First-principles data

Task: estimate the PBE0-D3(BJ)//ωB97X-D3(BJ) result for gaseous SbCl2I (name: dichloroiodoantimony) (remark: not checked against measurements; probably a little low, as the bonds to iodine come out too short).
Answer: vertical first electron affinity 0.73 eV and anion VDE 3.57 eV